Compound  Space group  Theory  Remark  Result
CdIn2  C2/m  PBEsol  -  shear modulus (Hill average) 4.10 GPa; Young's modulus (Hill average) 11.93 GPa; Poisson's ratio (Hill average) 0.454; longitudinal speed of sound in a polycrystal 2.493 km/s; transverse speed of sound in a polycrystal 0.724 km/s; elastic Debye temperature 85.00 K
Mg4SSeTe2  Pmm2  PBEsol  -  shear modulus (Hill average) 13.62 GPa; Young's modulus (Hill average) 36.99 GPa; highest zone-centre vibration of the computed cell 315.9 cm⁻¹
FeCo2Ni3Pd2  Pm  EAM (force field)  -  shear modulus (Hill average) 55.20 GPa; Young's modulus (Hill average) 148.0 GPa; highest zone-centre vibration of the computed cell 287.3 cm⁻¹; energy of mixing from FeCo2Ni5 and FeCo2Pd5 in the Pm structure 42.39 meV/atom
Mn3Co  Pm-3m  PET-OMat-S (machine-learned potential)  -  shear modulus (Hill average) 104.9 GPa; Young's modulus (Hill average) 253.1 GPa; highest zone-centre vibration of the computed cell 258.4 cm⁻¹; energy of mixing from Mn and Co in the Fm-3m structure -83.63 meV/atom; Poisson's ratio (Hill average) 0.206; longitudinal speed of sound in a polycrystal 5.832 km/s
Ir2PtAl4  C2/m  MACE-MPA-0 (machine-learned potential)  -  shear modulus (Hill average) 39.61 GPa; Young's modulus (Hill average) 104.0 GPa; highest zone-centre vibration of the computed cell 355.3 cm⁻¹
PtNiAl2  I4/mmm  SevenNet-0 (machine-learned potential)  -  shear modulus (Hill average) 22.27 GPa; Young's modulus (Hill average) 63.85 GPa; elastic constant C11 202.5 GPa; elastic constant C12 125.7 GPa; elastic constant C13 152.6 GPa; elastic constant C33 170.2 GPa
Ca2Y2CAs2  P-6m2  PBEsol  -  shear modulus (Hill average) 24.96 GPa; Young's modulus (Hill average) 66.01 GPa; elastic constant C11 94.79 GPa; elastic constant C12 63.30 GPa; elastic constant C13 31.18 GPa; elastic constant C33 117.1 GPa
YGaInN3  Cc  PBE  -  shear modulus (Hill average) 47.66 GPa; Young's modulus (Hill average) 127.4 GPa; highest zone-centre vibration of the computed cell 608.2 cm⁻¹
Nb5C2N3  P-6m2  MACE-MPA-0 (machine-learned potential)  -  shear modulus (Hill average) 119.9 GPa; Young's modulus (Hill average) 323.0 GPa; elastic constant C11 541.1 GPa; elastic constant C12 269.9 GPa; elastic constant C13 226.2 GPa; elastic constant C33 641.1 GPa
Sn3Si2GeO12  P1  MACE-MPA-0 (machine-learned potential)  -  shear modulus (Hill average) 17.10 GPa; Young's modulus (Hill average) 41.35 GPa; highest zone-centre vibration of the computed cell 974.1 cm⁻¹; energy of mixing from SnSiO4 and SnGeO4 in the P2 structure 1.919 meV/atom; Poisson's ratio (Hill average) 0.209; longitudinal speed of sound in a polycrystal 3.466 km/s
Ga3Al2PAs4  R3m  PBEsol  -  shear modulus (Hill average) 43.13 GPa; Young's modulus (Hill average) 108.2 GPa; elastic constant C11 139.2 GPa; elastic constant C12 45.10 GPa
HgSnNP  P3m1  PET-MAD-S 1.6 (machine-learned potential)  -  shear modulus (Hill average) 25.58 GPa; Young's modulus (Hill average) 68.50 GPa; elastic constant C11 114.8 GPa; elastic constant C12 55.86 GPa; elastic constant C13 36.94 GPa; elastic constant C33 148.8 GPa
In3PAs2  I-4m2  PET-OMat-S (machine-learned potential)  -  shear modulus (Hill average) 27.90 GPa; Young's modulus (Hill average) 70.86 GPa; elastic constant C11 94.66 GPa; elastic constant C12 20.33 GPa; elastic constant C13 39.09 GPa; elastic constant C33 75.79 GPa
CdZn5S4TeSe  Cm  Stillinger-Weber (force field)  -  shear modulus (Hill average) 34.36 GPa; Young's modulus (Hill average) 90.17 GPa; highest zone-centre vibration of the computed cell 447.3 cm⁻¹; energy of mixing from CdZn5S4Te2 and CdZn5S4Se2 in the Cm structure -4.223 meV/atom
Tl2AlInSe4  I-42m  PET-OMAD-S (machine-learned potential)  -  shear modulus (Hill average) 13.97 GPa; Young's modulus (Hill average) 36.22 GPa; highest zone-centre vibration of the computed cell 341.5 cm⁻¹; Poisson's ratio (Hill average) 0.296; longitudinal speed of sound in a polycrystal 2.655 km/s; transverse speed of sound in a polycrystal 1.428 km/s
Cd4SeS2Te  Pmm2  Stillinger-Weber (force field)  -  shear modulus (Hill average) 31.19 GPa; Young's modulus (Hill average) 78.37 GPa; highest zone-centre vibration of the computed cell 364.8 cm⁻¹; energy of mixing from Cd4Se3Te and Cd4S3Te in the Pmm2 structure 3.247 meV/atom; Poisson's ratio (Hill average) 0.257; longitudinal speed of sound in a polycrystal 4.196 km/s
Li2PdH4  I4/mmm  PBE  -  shear modulus (Hill average) 11.60 GPa; Young's modulus (Hill average) 31.01 GPa; elastic constant C11 86.83 GPa; elastic constant C12 6.62 GPa; elastic constant C13 8.08 GPa
K2TiF6  P-3m1  SevenNet-0 (machine-learned potential)  -  shear modulus (Hill average) 8.92 GPa; Young's modulus (Hill average) 24.06 GPa; elastic constant C11 52.31 GPa; elastic constant C12 20.72 GPa; elastic constant C13 14.75 GPa; elastic constant C33 38.60 GPa
TaW2Ru9  P-3m1  PET-OMat-S (machine-learned potential)  -  shear modulus (Hill average) 144.8 GPa; Young's modulus (Hill average) 370.5 GPa; elastic constant C11 508.4 GPa; elastic constant C12 184.6 GPa; elastic constant C13 147.6 GPa; elastic constant C33 543.6 GPa
ZnCd3Se4  I-42m  PBE+D3(BJ)  -  shear modulus (Hill average) 15.60 GPa; Young's modulus (Hill average) 40.32 GPa
TaNb2Ge6  C222  MACE-MPA-0 (machine-learned potential)  -  shear modulus (Hill average) 113.0 GPa; Young's modulus (Hill average) 281.1 GPa; highest zone-centre vibration of the computed cell 248.6 cm⁻¹; energy of mixing from TaGe2 and NbGe2 in the P6222 structure 0.434 meV/atom
BiAsSb2S6  Cm  PET-OMat-S+D3(BJ) (machine-learned potential)  -  shear modulus (Hill average) 11.55 GPa; Young's modulus (Hill average) 29.89 GPa; highest zone-centre vibration of the computed cell 335.6 cm⁻¹; energy of mixing from BiSbS3 and AsSbS3 in the C2/m structure 4.786 meV/atom; Poisson's ratio (Hill average) 0.294
Li2Ga2SO3  Pc  SevenNet-0 (machine-learned potential)  -  shear modulus (Hill average) 30.12 GPa; Young's modulus (Hill average) 77.05 GPa; highest zone-centre vibration of the computed cell 600.2 cm⁻¹; energy of mixing from LiGaO2 and LiGaS2 in the Pna21 structure 79.15 meV/atom; Poisson's ratio (Hill average) 0.279; longitudinal speed of sound in a polycrystal 5.176 km/s
InGaS3  R3c  PBE+D3  -  shear modulus (Hill average) 17.70 GPa; Young's modulus (Hill average) 49.27 GPa; elastic constant C11 126.0 GPa; elastic constant C12 79.06 GPa; elastic constant C13 43.17 GPa; elastic constant C33 112.3 GPa
GaAlPSb  P3m1  PBEsol  -  shear modulus (Hill average) 32.44 GPa; Young's modulus (Hill average) 82.93 GPa; elastic constant C11 103.9 GPa; elastic constant C12 43.15 GPa; elastic constant C13 31.55 GPa; elastic constant C33 143.1 GPa
InGa6As2Sb5  R3m  PET-OMAD-S (machine-learned potential)  -  shear modulus (Hill average) 26.54 GPa; Young's modulus (Hill average) 67.82 GPa; elastic constant C11 91.68 GPa; elastic constant C12 33.17 GPa; elastic constant C13 27.05 GPa; elastic constant C33 99.71 GPa
Sb4Se3Te3  C2/m  PET-OMat-S (machine-learned potential)  -  shear modulus (Hill average) 9.67 GPa; Young's modulus (Hill average) 23.46 GPa; Poisson's ratio (Hill average) 0.213; longitudinal speed of sound in a polycrystal 2.162 km/s; transverse speed of sound in a polycrystal 1.306 km/s; elastic Debye temperature 134.8 K
CdZn3Se2Te2  Cmm2  PET-OMAD-S+D3(BJ) (machine-learned potential)  -  shear modulus (Hill average) 21.18 GPa; Young's modulus (Hill average) 56.57 GPa; Poisson's ratio (Hill average) 0.335; longitudinal speed of sound in a polycrystal 3.825 km/s; transverse speed of sound in a polycrystal 1.904 km/s; elastic Debye temperature 215.7 K
Fe2Co3Ni3  Pmmm  MEAM (force field)  -  shear modulus (Hill average) 88.15 GPa; Young's modulus (Hill average) 231.1 GPa
NbVN2  P3m1  MACE-MPA-0 (machine-learned potential)  doubtful: it relaxed to a cell whose proportions differ from the given one's by over 8%  shear modulus (Hill average) 36.66 GPa; Young's modulus (Hill average) 102.9 GPa; elastic constant C11 243.6 GPa; elastic constant C12 178.8 GPa; elastic constant C13 139.9 GPa; elastic constant C33 209.5 GPa
In4Sb2AsP  P-42m  PBE+D3(BJ)  doubtful  shear modulus (Hill average) 18.07 GPa; Young's modulus (Hill average) 48.28 GPa; Poisson's ratio (Hill average) 0.336; Vickers hardness (empirical estimate) 2.728 GPa; longitudinal speed of sound in a polycrystal 3.686 km/s; transverse speed of sound in a polycrystal 1.832 km/s
SnGeSi8  P1  PET-OMAD-S (machine-learned potential)  -  shear modulus (Hill average) 43.77 GPa; Young's modulus (Hill average) 110.8 GPa; highest zone-centre vibration of the computed cell 487.0 cm⁻¹; energy of mixing from GeSi4 and SnSi4 in the C2 structure 3.362 meV/atom; Poisson's ratio (Hill average) 0.266; Vickers hardness (empirical estimate) 6.609 GPa